Computed values

With r2SCAN+rVV10//rev-vdW-DF2, we obtain for the reaction AlH2(Cp)* → AlH2* + (Cp)* on Al/Rh-terminated RhAl(110) (remark: the same calculation in rev-vdW-DF2 missed its lab check) an activation barrier from the adsorbed reactant of 0.44 eV and an energy of the transition state relative to the gas-phase reactant of -3.38 eV.
Calculations on the reactant complex of the gas-phase abstraction CoCl2 + CH3 → CoCl + CH3Cl (triplet) with PW6B95-D3(BJ)//ωB97X-D3(BJ) (remark: not checked against measurements; spin-contaminated) yield an enthalpy at 298 K relative to the separated reactants of -104.0 kJ/mol.
Calculations on a C atom (bonded to 3 H and P; one of 3 alike) of gaseous trimethyl(trimethylphosphine)gold (AuMe3(PMe3)) (isolated molecule) with r2SCAN ΔSCF on r2SCAN+rVV10 geometries (remark: its lab check passed, but lacked some of these elements) yield a core-level C 1s binding energy (from the vacuum level, calibrated to one measured line) of 290.82 eV, a core-level C 1s binding-energy shift (relative to C bonded to 4 H in gaseous CH4) of -0.02 eV, an initial-state part of the C 1s shift (relative to C bonded to 4 H in gaseous CH4) of 1.12 eV and a final-state (screening) part of the C 1s shift (relative to C bonded to 4 H in gaseous CH4) of -1.14 eV.
With PBEsol on r2SCAN geometries, we obtain for an extra Mo atom in amorphous SiBCN with 8% H (charge +1, mean over cells) (remark: not checked against measurements; the glass is a bond-switching model; an electronic state is unsure; the guest binds to a flaw of the glass in some cells; may be too low, as a lower state was found; a lower path may be missing) a barrier to migrate 10 Å from its lowest site of 3.94 eV.
With DD-r2SCAN, we obtain for interstitial Ir (Ir_i) in α-quartz SiO2 (net spin 0 μB at charge +3 and 1 μB at charge +2, in a metastable form at charge +2) (remark: an unsure charge correction) a transition level above valence band (+3/+2) of 1.65 eV and a transition level below conduction band (+3/+2) of 8.93 eV.
With HSE06-D3//r2SCAN+rVV10, we obtain for CF2 adsorbed on the amorphous HfO2 surface carrying 6.7 OH per square nanometre (coverage 0.84 per nm², intact) (remark: not checked against measurements; partly dissociated, with a bond stretched by over 18%; one small patch, and a learned potential made the glass; at best metastable, as a reacted form is lower in r2SCAN+rVV10; a bond of the surface opens) an adsorption energy (negative if bound) of -1.65 eV.
With r2SCAN+rVV10, we obtain for the (010) surface of antipolar orthorhombic (Pbca) Hf0.5Zr0.5O2 (long axis a, bare, lowest termination found) (remark: not checked against measurements) a surface energy of 2.09 J/m².
Calculations on an In atom (bonded to 5 O and 1 H; to 6 O without the defect; 2.13 Å from the defect) at an O vacancy holding two H (charge 0; as two H on metals; the missing O was bonded to 2 In, 1 Ga and 1 Zn; nearest metals In at 2.0 Å, Ga at 2.3 Å, In at 2.5 Å, Zn at 2.5 Å and Zn at 3.4 Å) in low-density a-InGaZnO4 model with ρ = 4.75 g·cm⁻³ with r2SCAN meta-GGA (remark: such values missed their lab check, which had only other elements; a learned potential made the glass) yield a quadrupole coupling C_Q of ¹¹⁵In of 216 MHz and a field-gradient asymmetry η of 0.42.
With scalar-relativistic r2SCAN, we obtain for the isolated neutral Ti–Ta diatomic system (lowest electronic state found, spin-unrestricted) a net number of unpaired spins (0.3 Å apart) of 1, a net number of unpaired spins (0.35 Å apart) of 1, a net number of unpaired spins (0.4 Å apart) of 1, a net number of unpaired spins (0.45 Å apart) of 1, a net number of unpaired spins (0.5 Å apart) of 1 and a net number of unpaired spins (0.6 Å apart) of 1.
With optB88-vdW on rev-vdW-DF2 geometries, we obtain for an ordered monolayer of the phosphonic acid C11H25O3P (R-PO(OH)2 → RPO3H* + ½ H2, R = undecyl) on pristine (110) facet of Mo (3.58 molecules per nm², 1 per cell) (remark: this kind of calculation missed its lab check; such changes were mostly too negative; noisy by about 0.05 eV) a change in work function on coating of -1.93 eV.
Calculations on the reaction N-H* + MoOCl4 → N-MoCl4(OH)* on AlN(0001) with 75% of the surface Al atoms bearing NH2 and 25% bearing NH3 (1.00 nm² cell) with rev-vdW-DF2//r2SCAN+rVV10 (remark: r2SCAN+rVV10 missed its lab check on barriers; an electron probably moves on adsorption; other bonds change too; the adsorbed molecule is an ion; the polar slab has an unscreened field) yield an activation barrier (from the adsorbed state) of 1.20 eV.
With r2SCAN-D4//ωB97X-D3(BJ), we obtain for the gas-phase dissociation tBu → Me2C=CH2 + H (parent molecule: tert-butyl radical) (remark: not checked against measurements) a bond dissociation energy at 0 K of 1.75 eV.
With HSE06 on r2SCAN+rVV10 geometries, we obtain for CaTiO3 in its perovskite form ((001) film clamped to the lattice of SrMoO3, space group Pmn21) (remark: not checked against measurements) a calculated band gap of 4.5 eV.
Calculations on gaseous SnMe3(GeH3) (name: (germyl)trimethyltin) with ωB97M-V//ωB97X-D3(BJ) yield a Ge 4p share of the orbital emptied by vertical ionization of 39 %, a Sn 5p share of the orbital emptied by vertical ionization of 24 %, a C 2p share of the orbital emptied by vertical ionization of 16 %, a H 1s share of the orbital emptied by vertical ionization of 14 %, a share of the orbital emptied by vertical ionization that lies outside the free atoms' occupied shells of 4 % and a root-mean-square radius of the orbital emptied by vertical ionization of 2.1 Å.
Calculations on the reaction Hf(MeCp)2Me(OMe) → C14H19HfO* + H* (by C-H scission; Hf(MeCp)2Me(OMe) = methoxo(methyl)bis(methylcyclopentadienyl)hafnium) at a full inhibitor layer of acetic acid (bound by AcOH → C2H3O2* + ½ H2; 7.4 per nm²) on clean (110) surface of tungsten (1.48 nm² cell, gas at 10 Pa) with transition-state theory on rev-vdW-DF2//r2SCAN+rVV10 (remark: not checked against measurements; from a constrained structure, not a true saddle; its electronic state is in doubt; the final products' energy is unknown; the inhibitors move aside, over an unknown barrier; with estimated vibrations) yield a log10 of the net rate per site in s⁻¹, ignoring competing reactions (150 °C) of -55.3, a log10 of the net rate per site in s⁻¹, ignoring competing reactions (250 °C) of -45.5 and a log10 of the net rate per site in s⁻¹, ignoring competing reactions (350 °C) of -38.9.
With HISS, we obtain for a-Al2O3/a-SiO2 interface with a nearby oxygen vacancy (2.1 Å into the amorphous Al2O3 from interface 2, at a site bonded to 3 Al, Fermi level at the VBM of amorphous Al2O3, against O2 molecules) (remark: one site in one model; includes a wider rearrangement of the stack; not converged with the cell's size; a lower structure may be missing; not checked against measurements) a formation energy (charge +2) of -1.78 eV.
With rev-vdW-DF2, we obtain for the elementary step Rh(CH2CHCH)(CO)2* → Rh(CO)2* + CH2CHCH* on Rh(111) at an O precoverage of 9.9 nm⁻² (1.01 nm² cell) (remark: this method puts whole depositions too far uphill; the layer rearranges into a higher form than its reference, and a lower one may exist; the search may have missed a lower arrangement of the layer) a reaction energy (each species adsorbed separately) of -0.08 eV.
Calculations on gaseous MnO (name: manganese monoxide) with ωB97M-V//ωB97X-D3(BJ) yield a ground-state spin multiplicity of 6.
With DFT-LDA, we obtain for polar orthorhombic (Pca21) HfO2 with Ce on 6.25% of the cation sites ((001) film at +2% biaxial strain, one quasi-random Hf30Ce2O64 cell, single domain, axis 1 the long one and 3 along the polarization as counted from fluorite) (remark: not checked against measurements) a piezoelectric constant d33,f of a clamped film (along its normal) of -5.96 pm/V.
Calculations on the reaction Cl* + H* → HCl(g) (recombinative desorption) at neighbouring atoms of two dimers in one row (Si-Cl and Si-H) on Si0.5Ge0.5(001)-(2×1) with H background coverage around the reaction site, fully strained to Si (−2.0%) (2.36 nm² cell) with r2SCAN+rVV10 (remark: one random arrangement of the alloy; the saddle may be that of another motion) yield a zero-point correction to the activation barrier of -0.07 eV.
With r2SCAN+rVV10, we obtain for one Y atom on free-standing graphene with a single C vacancy whose 3 rim atoms are replaced by N (where it lands, in a periodic sheet of 71 atoms) a work function (on the atom's side) of 3.51 eV.
With ωB97M-V//ωB97X-D3(BJ), we obtain for the gas-phase dissociation C5F12⁺ → n-C4F9 + CF3⁺ (parent molecule: perfluoropentane) (remark: not checked against measurements) a dissociation energy at 0 K of 1.03 eV.
With B3LYP-D4/C-PCM, we obtain for the sixth transition state in the aqueous cleavage of the Si-N bond of SiF3-NHSiH3 (a cluster model of silicon nitride) by water (helped by F⁻) (3 further explicit waters, etchant at 1 mol/L, associative path; at this point: Si-N breaks and H transfer) a Si-N distance (bond to the leaving group) of 2.887 Å and a magnitude of the imaginary frequency of 83 cm-1.
With HSE06 on r2SCAN geometries, we obtain for F-43m GaAs with [B_Ga] = 1.4×10²¹ cm⁻³ (6.25% of Ga sites) (periodic array of neutral dopants, at the undoped r2SCAN lattice, no spin-orbit coupling) (remark: not checked against measurements) a number of free carriers per dopant in the host's bands of 0.00, a calculated band gap of the undoped host of 1.300 eV and a calculated gap between the doped cell's filled and empty bands (at the sampled k-points) of 1.147 eV.